Computed values

PET-OMat-S (machine-learned potential) gives the (001) surface of Ni3In2Sb2 in C2/m (10.3 Å film) a surface energy of 0.89 J/m².
GGA-PBE predicts that zinc-blende CdSe in F-43m has a lattice constant a of 6.184 Å. In the lab, it shows a = 6.05 Å (cubic, 300 K).
PBE+D3(BJ) gives In3GaTeSe3 in P3m1 an elastic constant C13 of 13.02 GPa, an elastic constant C33 of 34.75 GPa and an elastic constant C44 of 10.78 GPa.
MEAM (force field) gives a (11-20) slab of rhombohedral CoPt in R-3m, No. 166 (film 6.6 angstroms in thickness) a surface energy of 2.30 J/m².